We ran r2SCAN ΔSCF on r2SCAN+rVV10 geometries on a surface Zn atom (bonded to 3 O, and to N of the adsorbate; 1.2 Å below the adsorbate-free surface's top heavy atom; one of 2 alike) beside the adsorbed product of the step O-H* + Sn(tBu)(NMe2)3 → O-Sn(tBu)(NMe2)2* + HNMe2 on hydroxylated wurtzite ZnO(0001), with 5.6 bridging OH per nm² (coverage 0.92 per nm²) (remark: its lab check passed, but had no case like this; the slab has an unscreened polarization field; the product may have lower forms) and found that its final-state term of ΔEB(Zn 2p3/2) relative to the substrate peak is -0.05 eV.